DFT (r2SCAN) run on orthorhombic Ca2GaNiPt (space group Imm2, No. 44), at 1.5 GPa finished: maximum distance from Ca to its first-shell neighbors = 3.534 Å, change in cell volume = -1.909 %